Simulation summary

A surface Ir atom (bonded to 9 Ir, and to O of the adsorbate; 0.1 Å above the adsorbate-free surface's top heavy atom; one of 3 alike) beside the adsorbed product of the step OH* → O* + H* (earlier: OH is adsorbed alone) on adsorbate-free Ir (111) facet (coverage 0.98 per nm²) was studied in PBEsol ΔSCF on r²SCAN+rVV10 geometries (remark: the product may have lower forms), where its BE(Ir 4f7/2) relative to the Fermi edge with single-line experimental calibration equals 60.60 eV and its ΔEB(Ir 4f7/2) relative to the substrate line equals -0.21 eV.